Simulation summary

When SnGe3S4 in #47 is calculated with SevenNet-0 (machine-learned potential), the formation enthalpy is -0.20 eV/atom.
We ran PET-OMAD-S (machine-learned potential) on Sn2TaSe4Te2 in P3m1 (remark: doubtful: it includes the strain energy of another functional's geometry) and found that its formation enthalpy is -0.20 eV/atom.
When ZnBaSi in #194 is calculated with MACE-MPA-0 (machine-learned potential), the Voigt–Reuss–Hill shear modulus is 28.00 GPa, the VRH-averaged elastic modulus E is 69.17 GPa, the elastic stiffness c11 is 88.94 GPa, the elastic stiffness c12 is 25.54 GPa, the elastic stiffness c13 is 24.32 GPa and the elastic stiffness c33 is 68.37 GPa.
We ran r²SCAN+D3(BJ) on PNO2F6 in #12 and found that its mean atomic volume is 11.3 Å3/atom.
When Sc6N in #162 is calculated with HSE06, the near-Fermi-level density of states (DOS, window half-width ≈ 0.2 eV) is 1.041 states/eV per atom.
We ran rSCAN on ZnPt6Fe in #123 and found that its calculated band gap is 0.00 eV.
When Ag3AsSe3 in #161 (+1.5% biaxial strain in the (0001) plane) is calculated with r2SCAN, the directionally averaged hole effective mass (harmonic mean) is 0.489 m_0.
We ran r²SCAN+D3(BJ) on Hf2PtS6 in R-3 and found that its Voigt–Reuss–Hill shear modulus is 19.97 GPa, its VRH-averaged elastic modulus E is 50.76 GPa, its elastic stiffness c11 is 117.1 GPa, its elastic stiffness c12 is 41.08 GPa and its elastic stiffness c13 is 12.64 GPa.